First-principles data

r2SCAN gives a N2TaW(11-20) slab (space group P-6m2) (8.7 Å thick film) a N(E) within ~0.2 eV of EF of 0.316 states/eV per atom.
r2SCAN gives the neutral O vacancy (VO) (3-fold site) in Ga3O7P (space group R3m) (33-atom supercell) a mean outward NN displacement Δr around the defect of 0.031 Å and a max. displacement of host atoms of 0.693 Å.